{"compound": "tantalum metal", "space_group": "Im3̄m, no. 229", "system": "kink in the [11̄1]-oriented step on the (110) surface, from the unreconstructed (17 14 5̄) vicinal surface, kink spacing 12.3 Å, terrace width 9.6 Å", "method": "GGA-PBEsol", "decrease in kink formation energy upon structural relaxation [meV]": 206, "number of extra broken bonds per kink relative to the straight step (3.41 Å cutoff)": 1.33}